First-principles data

* SrMgHfTiO6 (Pmmm): MACE-MPA-0 (machine-learned potential) (remark: doubtful: the cell and its end members may not have kept one structure) enthalpy of mixing ΔH_mix from the P4/mmm end members Sr2HfTiO6 and Mg2HfTiO6 4.297 meV per atom
* TiN (titanium nitride), (110) surface slab, around 8 angstroms thick, outermost titanium swapped out for tantalum: PBE+rVV10L workfunction 4.19 eV
* Sc2AlN3 (scandium aluminum nitride) (P-3m1), O on the N site (O_N) (next to 3 Al and 3 Sc), 1-in-12 replacement: GGA-PBEsol lattice parameter a 3.068 Å, c-axis lattice parameter 7.510 Å, mean distance between the dopant and its 6 nearest neighbours 2.204 Å, ΔV/V (per-atom volumes) -0.351 %
* intermetallic W2Ag (Fmmm), (001) surface, 6.9 Å thin film: r2SCAN+rVV10 N(E) within ~0.2 eV of EF 0.900 states/eV per atom
* Al3GaP2As2 (Fmm2): PET-MAD-S 1.6+D3(BJ) (machine-learned potential) formation enthalpy -0.61 eV/atom
* Mg2SSe (P3m1), (11-20) surface, 6.2 Å film: PBE+D3(BJ) (remark: doubtful: it includes the strain energy of another functional's geometry) specific surface energy 0.73 J/m²
* TaNbP2 (Imm2), (010) surface, 6.6 Å film: PET-OMat-S+D3(BJ) (machine-learned potential) specific surface energy 3.38 J/m²
* intermetallic Al2Cu (P-3m1), (10-10) surface, 12.3 Å thin film: GGA-PBEsol specific surface energy 1.25 J/m²
* GeSiO4 (C2221), (110) surface, 10.0 Å film: PBE0@PBE calculated bandgap energy 6.45 eV
* HfZr3O8 (Pmm2), neutral O vacancy (site 3 of 6), 24-atom cell: GGA-PBEsol max. displacement of host atoms 0.094 Å
* Al2AsSb (R3m), (11-20) surface, 6.3 Å thin film: optB88-vdW electron affinity χ 5.14 eV
* TaGe2Sb (R3m): GGA-PBEsol volume per atom 20.2 Å3/atom